gaseous borazine, B atom (bonded to H and 2 N; one of 3 alike), gas phase, single molecule
functional: all-electron r2SCAN ΔSCF on r2SCAN+rVV10 geometries
core-level B 1s binding-energy shift (relative to B bonded to 3 Cl in gaseous BCl3): -3.84 eV

fluorinated (001)-oriented m-HfO2 slab with 7.6 bridge-bonded F atoms per nm², B atom (bonded to 3 F, and to O of the surface) of intact adsorbed BF3, 0.95 nm⁻² coverage
functional: PBEsol ΔSCF on r2SCAN+rVV10 geometries
remark: not checked against measurements; one of several forms of this termination; the surface is metastable, as it has a lower form
core-level B 1s binding-energy shift (relative to B bonded to 3 F in gaseous BF3): -2.69 eV

bare TiN(100), B atom (in BH2; bonded to 2 H, and to N and Ti of the surface) of the adsorbed product of the step BH3 → BH2* + H*, coverage 0.86 per nm²
functional: PBEsol ΔSCF on r2SCAN+rVV10 geometries
remark: not checked against measurements; the product may have lower forms
core-level B 1s binding-energy shift (relative to B bonded to 3 H in gaseous BH3, after adding the adsorbate-free surface's work function): -6.11 eV

(0001)-oriented wurtzite-phase ZnO, surface-hydroxylated to 5.6 bridging OH groups/nm², B atom (bonded to 3 F, and to O of the surface) of intact adsorbed BF3, 0.92 nm⁻² coverage
functional: PBEsol ΔSCF on r2SCAN+rVV10 geometries
remark: not checked against measurements; the slab has an unscreened polarization field; a bond of the surface opens
core-level B 1s binding-energy shift (relative to B bonded to 3 F in gaseous BF3): -5.63 eV

clean MgO(100), B atom (in B2H6; bonded to 3 H, and to O and 2 Mg of the surface) of reacted B2H6 (rearranged), 0.71 nm⁻² coverage
functional: r2SCAN ΔSCF on r2SCAN+rVV10 geometries
remark: not checked against measurements; other products may be lower
core-level B 1s binding-energy shift (relative to B bonded to 4 H and B in gaseous B2H6): -1.84 eV
initial-state part of the B 1s shift (relative to B bonded to 4 H and B in gaseous B2H6): -0.21 eV
final-state (screening) part of the B 1s shift (relative to B bonded to 4 H and B in gaseous B2H6): -1.63 eV